DFT results

ordered Ta$_{0.25}$Nb$_{0.75}$N (space group No. 35) by r2SCAN+D3(BJ) (remark: doubtful: it includes the strain energy of another functional's geometry) -> formation enthalpy -1.40 eV atom⁻¹
LuBr2I (space group Cmcm) by DFT-PBEsol -> formation enthalpy -1.79 eV atom⁻¹